Calculated properties

Q: What does r2SCAN meta-GGA give for the (1 0 0) surface of ScNbSi (scandium niobium silicide) (#139) (d_slab = 5.7 Å)?
A: The vacuum work function is 3.9 eV.